Within DFT-PBEsol, monoclinic indium vanadate (space group C2/m, no. 12) is found to have a frequency of the lowest Γ-point optical mode (negative values denote imaginary frequencies) of 40.67 cm-1, a mean high-frequency relative permittivity of 4.151 and a direction-averaged n(0) of 2.037.

Within PET-OMAD-S (machine-learned potential), ordered In0.25Al0.25Ga0.5As (space group Amm2, no. 38) is found to have a frequency of the lowest Γ-point optical mode (negative values denote imaginary frequencies) of 39.65 cm-1.

Within DFT-r2SCAN, VFeRhPt (space group Pmmm) (remark: doubtful) is found to have a frequency of the lowest Γ-point optical mode (negative values denote imaginary frequencies) of 114.1 cm-1.

AlGaCuTi (space group Pmmm, no. 47) was studied in DFT-HSE06, where its frequency of the lowest Γ-point optical mode (negative values denote imaginary frequencies) equals 133.0 cm-1.

PdCuZnAl (space group P4mm) was studied in PET-OMat-S (machine-learned potential), where its frequency of the lowest Γ-point optical mode (negative values denote imaginary frequencies) equals 112.9 cm-1.

Zn2CdSeTe2 (space group P2, no. 3) (+1.2% [010] uniaxial strain) was studied in DFT-r2SCAN, where its frequency of the lowest Γ-point optical mode (negative values denote imaginary frequencies) equals 28.02 cm-1.

WSe3 (tungsten triselenide) (space group Pm-3m, no. 221) (+1.6% (001) biaxial strain) was studied in SOGGA11 (remark: doubtful), where its frequency of the lowest Γ-point optical mode (negative values denote imaginary frequencies) equals -66.44 cm-1.

CN2OS2 (space group P212121, no. 19) (pressurized to 1 GPa) was studied in rVV10, where its frequency of the lowest Γ-point optical mode (negative values denote imaginary frequencies) equals 55.27 cm-1.

Within MACE-MPA-0 (machine-learned potential), SnCuHf (space group P63mc, no. 186) is found to have a frequency of the lowest Γ-point optical mode (negative values denote imaginary frequencies) of 97.41 cm-1.

Within DFT-PBEsol, Al4P2AsSb (space group Pmm2) (at 2 GPa) is found to have a frequency of the lowest Γ-point optical mode (negative values denote imaginary frequencies) of 63.79 cm-1, a directionally averaged lattice thermal conductivity κL at 300 K of 27.02 W/m-K and a Tr(κL)/3 at 300 K with zero isotopic mass variance of 27.36 W/m-K.

ordered Si0.5Ge0.5Cl2 (space group Pmn21, no. 31) was studied in rVV10, where its frequency of the lowest Γ-point optical mode (negative values denote imaginary frequencies) equals 18.22 cm-1.

Ni2Al3 (space group Immm, no. 71) (+1% (100) biaxial strain) was studied in PET-MAD-S 1.6 (machine-learned potential), where its frequency of the lowest Γ-point optical mode (negative values denote imaginary frequencies) equals 90.77 cm-1.

Ag3SF (space group R3, no. 146) was studied in DFT-PBEsol, where its frequency of the lowest Γ-point optical mode (negative values denote imaginary frequencies) equals 54.83 cm-1.

Within MACE-MPA-0 (machine-learned potential), OsNaCsO4 (space group I-4, no. 82) (in the RbNaOsO4 lattice) is found to have a frequency of the lowest Γ-point optical mode (negative values denote imaginary frequencies) of 73.25 cm-1.

Within SevenNet-0 (machine-learned potential), Ga4AlN4As (space group I-4m2) (remark: doubtful: it relaxed to a cell whose proportions differ from the given one's by over 8%) is found to have a frequency of the lowest Γ-point optical mode (negative values denote imaginary frequencies) of 62.11 cm-1.

double perovskite strontium aluminum niobate (+4.5% axial strain along [111] at fixed cross-section) was studied in DFT-r2SCAN, where its frequency of the lowest Γ-point optical mode (negative values denote imaginary frequencies) equals 43.05 cm-1, its mean high-frequency relative permittivity equals 4.246, its direction-averaged n(0) equals 2.061 and its birefringence (ne − no) equals 0.026.

Within DFT-r2SCAN, BaIrF6 (barium hexafluoroiridate(IV)) (space group R-3m, no. 166) (remark: doubtful) is found to have a frequency of the lowest Γ-point optical mode (negative values denote imaginary frequencies) of -911.8 cm-1.

MnCrAl (space group P4/nmm) was studied in DFT-r2SCAN, where its frequency of the lowest Γ-point optical mode (negative values denote imaginary frequencies) equals 167.2 cm-1.

Al3P2As (space group I-4m2) was studied in DFT-r2SCAN, where its frequency of the lowest Γ-point optical mode (negative values denote imaginary frequencies) equals 117.3 cm-1, its directionally averaged lattice thermal conductivity κL at 300 K equals 55.29 W/m-K, its κL perpendicular to c at 300 K equals 63.17 W/m-K and its Tr(κL)/3 at 300 K with zero isotopic mass variance equals 55.29 W/m-K.

Within DFT-r2SCAN, RhAgCaH6 (space group F-43m, no. 216) (+0.75% [001] uniaxial strain) is found to have a frequency of the lowest Γ-point optical mode (negative values denote imaginary frequencies) of 49.47 cm-1, a mean high-frequency relative permittivity of 5.080, a direction-averaged n(0) of 2.254 and a birefringence (ne − no) of 0.004.

Within DFT-PBEsol, anti-CdI2-type dititanium oxide (shear strain of +4.5% between the [11-20] and [1-100] directions) is found to have a frequency of the lowest Γ-point optical mode (negative values denote imaginary frequencies) of 144.0 cm-1.

Within r²SCAN+D3(BJ), ordered Hf0.5Ti0.5SnC2 (space group P3m1, no. 156) is found to have a frequency of the lowest Γ-point optical mode (negative values denote imaginary frequencies) of 64.60 cm-1, a mean high-frequency relative permittivity of 10.77 and a direction-averaged n(0) of 3.282.

Within rVV10, SnSeTe (space group P-3m1, no. 164) is found to have a frequency of the lowest Γ-point optical mode (negative values denote imaginary frequencies) of 33.07 cm-1.

CdKP (space group P63/mmc, no. 194) was studied in DFT-PBEsol, where its frequency of the lowest Γ-point optical mode (negative values denote imaginary frequencies) equals 47.13 cm-1, its directionally averaged lattice thermal conductivity κL at 300 K equals 2.440 W/m-K, its c-axis component of the lattice thermal conductivity tensor at 300 K equals 1.005 W/m-K and its Tr(κL)/3 at 300 K with zero isotopic mass variance equals 2.481 W/m-K.